Simulation summary

A Ga atom (bonded to 5 O; 3.75 Å from the defect) at interstitial H (charge -1; as a hydroxyl; nearest metals Ga at 2.2 Å, In at 2.5 Å, Zn at 2.6 Å, Ga at 2.7 Å and Ga at 2.8 Å) in a-InGaZnO$_{4}$ (cooling rate 3 K/ps) was studied in r2SCAN meta-GGA (remark: such values missed their lab check; a learned potential made the glass; it may ionize in a larger cell; metals trap two of the electrons, and in HSE06 such forms are almost never as stable as charge +1; includes a lasting rearrangement of the glass), where its ⁷¹Ga quadrupolar coupling constant C_Q equals -15.5 MHz and its electric field gradient asymmetry parameter equals 0.61.